{"formula": "theta-aluminium oxide", "sg": "C2/m, #12", "case": "pair made of a substitutional Si impurity at the Al site and a substitutional Si impurity at the Al site (Si_Al–Si_Al), q = -2, point group Cs", "xc": "RPBE at r2SCAN's lattice", "⟨d(Si–O)⟩ (3 neighbors, defect Si with the smaller minimum Si–O distance) [angstrom]": 1.671, "average distance to 3 neighbouring O atoms from the defect Si whose closest O is further away [angstrom]": 1.765}